Computed values

Compound; Case; Theory; Remark; Electron work function [eV]
Fe2Co4CGe2; (101) film, about 12 Å thick ({111} on the underlying cubic axes), with Ir for the outermost Co; DFT-r2SCAN; doubtful; 4.53